Simulation summary

| formula | symmetry | case | theory | volume [Å³/atom] |
|---|---|---|---|---|
| TaNb4CN4 | Amm2, #38 | P = 8 GPa | rev-vdW-DF2 | 11 |
| HfVN2 | P-6m2, #187 | - | DFT (LDA) | 10 |
| CuAl3 | I4/mmm, #139 | - | DFT-PBEsol | 15 |
| ordered Mg0.4Cd0.4Hg0.2S | R3m, #160 | - | PET-MAD-S 1.6 (machine-learned potential) | 24 |